When Hf substituting for W in Ta2WN3 [P3] (1 in 6) is calculated with HSE06 hybrid DFT, the electronic density of states near the Fermi level (within about 0.4 eV) is 0.255 states/eV per atom.